Calculated properties

r2SCAN meta-GGA gives triclinic NaMnO2 (P-1) (remark: doubtful: it includes the strain energy of another functional's geometry) a formation enthalpy of -2.11 eV/atom.